formula & space group & system & method & result \\
\hline
HfZnAl2 & P4/mmm & Cu substituting for Zn, 1 in 8 & r2SCAN+SOC & density of states within about 0.4 eV of the Fermi level 0.248 states/eV per atom \\
BaCaPb & Pnma & Bi substituting for Pb, 1 in 8 & r2SCAN & lattice constant a 8.892 Å; lattice constant b 5.357 Å; lattice constant c 9.780 Å; mean distance from the doped site to its 9 nearest neighbours 3.617 Å; change in volume per atom -0.154 % \\
BaSb₂Ga₂O₇ & R32 & - & SevenNet-0 (machine-learned potential) & formation energy -1.90 eV per atom \\
RbCdBiCl₆ & P312 & - & PET-OMAD-S (machine-learned potential) & shear modulus (Hill average) 4.68 GPa; Young's modulus (Hill average) 12.55 GPa; elastic constant C11 27.15 GPa; elastic constant C12 16.86 GPa; elastic constant C13 9.89 GPa; elastic constant C33 11.09 GPa \\